Y3GeTe2 (space group C2/c) was studied in r2SCAN+rVV10, where its DOS at the Fermi level (SOC included) equals 0.31 per eV per atom. GaZr2Te4 (space group C2/m) was studied in r2SCAN+rVV10, where its DOS at the Fermi level (SOC included) equals 0.39 per eV per atom. Within r²SCAN, the palladium tin telluride Pd₉Sn₂Te (space group P4/mmm, No. 123) is found to have a DOS at the Fermi level (SOC included) of 0.40 per eV per atom. the Rh-Sn compound Rh₃Sn (space group I4/mmm, No. 139) was studied in r²SCAN, where its DOS at the Fermi level (SOC included) equals 0.91 per eV per atom.